First-principles data

| Compound | Space group | Theory | P-type doping limit above the valence-band top [eV] | N-type doping limit below the conduction-band bottom [eV] | Lower doping limit [eV] |
|---|---|---|---|---|---|
| LiTlMg2Zn4S8 | P-42m | the study of doping limits (r2SCAN+rVV10, against HSE06's band edges) | 1.10 | 0.98 | 0.98 |